DFT results

Compound	System	Functional	Result
gaseous SiF3(OiPr)⁺	doublet, cation of: trifluoro(isopropoxy)silane	ωB97X-D3(BJ)	largest F–Si–O bond angle 107 degrees
gaseous SiF3(OSiMe3)⁺	doublet, cation of: trifluoro(trimethylsiloxy)silane	ωB97X-D3(BJ)	largest F-Si-O angle (at the central atom) 109 degrees